First-principles data

According to HSE06, Ag3Al2GaO6 (space group C2/m) (remark: doubtful: it includes the strain energy of another functional's geometry) has an energy of mixing ΔE_mix (reference states: AgAlO2 and AgGaO2, both in space group R-3m) of 4.398 meV per atom.